{"formula": "HfO2/SiO2 on Si(001) (model 2)", "case": "O atom (bonded to 3 Hf at 2.07 to 2.09 Å; 4.5 Å into the amorphous HfO2 from the SiO2/HfO2 interface nearest the channel's lower face) in a stack", "xc": "HSE06", "remark": "one small model of the interface", "ground-state IAO charge of O [e]": -0.77}
{"formula": "SiO2 on (001) silicon (model 2)", "case": "O atom (bonded to 2 Si at 1.61 to 1.62 Å with an angle of 135°; 3.0 Å from the defect's centre; 3.1 Å into the amorphous SiO2 from the interface) at an O vacancy with added 2 F (charge 0; 0.4 Å into the amorphous SiO2 from the interface) in a stack", "xc": "HSE06", "remark": "one small model of the interface", "ground-state IAO charge of O [e]": -0.92}
{"formula": "amorphous Al2O3 on amorphous SiO2", "case": "O atom (bonded to 1 Si at 1.65 Å and 2 Al at 1.89 to 1.93 Å; 0.8 Å into the amorphous SiO2 from the interface) in a stack", "xc": "HSE06", "remark": "one small model of the interface", "ground-state IAO charge of O [e]": -0.89}
{"formula": "amorphous Al2O3/amorphous InGaZn4O7 heterostructure", "case": "O atom (bonded to 1 Si at 1.68 Å, 1 Ga at 1.90 Å and 1 Zn at 2.07 Å; bonded to the added Si; 3.7 Å into the amorphous InGaZn4O7 from the interface) at Si on Zn's site with added H (charge +3; 2.3 Å into the amorphous InGaZn4O7 from the interface) in a stack", "xc": "HSE06", "remark": "one small model of the interface; includes a wider rearrangement of the stack", "ground-state IAO charge of O [e]": -0.95}
{"formula": "monoclinic HfO2(001) on amorphous SiO2", "case": "O atom (bonded to 3 Si at 1.77 to 1.81 Å; 4.0 Å from the defect's centre; 4.0 Å into the amorphous SiO2 from the interface) at an O vacancy (charge +2; 3.5 Å into the amorphous SiO2 from the interface) in a stack", "xc": "HSE06", "remark": "one small model of the interface; includes a wider rearrangement of the stack; atoms move off their sites", "ground-state IAO charge of O [e]": -0.87}
{"formula": "4H-SiC slab with SiO2-covered polar surfaces", "case": "O atom (bonded to 2 Si at 1.59 to 1.63 Å with an angle of 127°; 1.6 Å from the defect's centre; 2.8 Å into the amorphous SiO2 from the interface at the Si face (0001) of 4H-SiC) at a Si dangling bond (backed by three O) (charge +1; 4.3 Å into the amorphous SiO2 from the interface at the Si face (0001) of 4H-SiC) in a stack", "xc": "HSE06", "remark": "one small model of the interface", "ground-state IAO charge of O [e]": -0.90}
{"formula": "amorphous ZrO2 on amorphous Al2O3", "case": "O atom (bonded to 4 Al at 1.81 to 2.03 Å; 1.6 Å into the amorphous Al2O3 from the interface) in a stack", "xc": "HSE06", "remark": "one small model of the interface", "ground-state IAO charge of O [e]": -0.87}